{"formula": "monoclinic Mg₄InSbTe₄", "sg": "#4", "xc": "HSE", "calculated minimum vertical gap between the valence and conduction bands [eV]": 2.32, "crystal density [g/cm3]": 4.10}
{"formula": "trigonal ScBeAlC₂", "sg": "#156", "xc": "HSE", "calculated minimum vertical gap between the valence and conduction bands [eV]": 2.45}
{"formula": "orthorhombic Ca₃HfSnO₇", "sg": "#26", "xc": "HSE", "calculated minimum vertical gap between the valence and conduction bands [eV]": 4.50, "calculated band gap including spin-orbit coupling [eV]": 4.42}
{"formula": "GaGeAsO6", "sg": "P42nm", "xc": "r²SCAN", "calculated minimum vertical gap between the valence and conduction bands [eV]": 1.95}